r2SCAN meta-GGA predicts that Rb substituting for Ba in Ba2MgTeO6 (Fm-3m) (1 in 8) has a lattice parameter a of 8.144 Å, an average nearest-neighbor distance at the 12-coordinate dopant site of 2.929 Å and a change in average atomic volume of 0.233 %.

r2SCAN meta-GGA predicts that a Be_Al center (site 4 of 4) in Ga2Al4P3As3 (P3m1) (1-in-16 replacement) has a lattice parameter a of 3.911 Å, a lattice parameter c of 19.39 Å, an average nearest-neighbor distance at the 4-coordinate dopant site of 2.258 Å and a change in average atomic volume of -1.095 %.